DFT results

Task: estimate the HSE06@PBE result for Rb2AgBiBr6 [Fm-3m] (+1% uniaxial strain along [111]).
Answer: computed minimum vertical band gap 3.250 eV

Task: estimate the r2SCAN0 result for ordered AgBr0.5I0.5 [P4/mmm, no. 123] (using the Na2BrI cell parameters).
Answer: computed minimum vertical band gap 4.215 eV